Within r²SCAN, a dilute As solute in platinum digermanide in #58 is found to have a solution energy of As on the Ge site of -0.22 eV, a Ge-site substitutional solution enthalpy of As at solute saturation of 0.17 eV and a volume change per As atom substituting for Ge of 0.1 Å³.